DFT results

Mg2Sc2Au3Zn [P-4m2], Ag substituting for Mg, 1 in 8 by HSE06 → density of states within about 0.4 eV of the Fermi level 0.412 states/eV per atom